Simulation summary

TM predicts that a neutral B vacancy in SrRh2B2N (I4/mmm) (30-atom cell) has a N(E) within ~0.4 eV of EF of 0.521 states/eV per atom.